With r2SCAN+D4, we obtain for trigonal AgGeI3 (P3m1) a D_calc of 5.21 g/cm^3 and an energy relative to competing phases of 54 meV/atom.
Calculations on HfSnS3 (Pnma) with r2SCAN+rVV10 yield a reaction energy for loss of solid sulfur of 1.10 eV per S atom and a relative mass loss Δm/m0 for the first S removal step of 8.1 %.
Calculations on VSbO4 (P21/m) with r2SCAN+rVV10 yield a D_calc of 4.30 g/cm^3 and an atomisation energy per atom of 5.28 eV atom⁻¹. In the lab, VSbO4 (P42/mnm) shows a density of 5980 kg/m³, or 5.98 g/cm³.
With r2SCAN linear response, we obtain for monoclinic Ni4FeO5 (C2/m) a magnon bandwidth from linear-response theory of 174 meV, a Weiss constant θ from linear-response Jij of -333 K and a spin-wave speed c from linear-response exchange parameters of 38.8 km s⁻¹.
Calculations on tetragonal CsLi2I3 (P-4m2) with hybrid DFT (HSE06) yield a computed smallest valence-to-conduction band separation at the same k-point of 5.05 eV.
Calculations on tetragonal Pb2TiTeO6 (P4mm) with r2SCANh yield a cell volume per atom of 15.2 A^3/atom.
With r2SCAN+rVV10, we obtain for trigonal ZnSi4P4Br2 (P-3m1) a B0 of 38 GPa.
With hybrid DFT (HSE06), we obtain for monoclinic RbAuSeO4 (P2_1/m) a computed smallest valence-to-conduction band separation at the same k-point of 2.22 eV.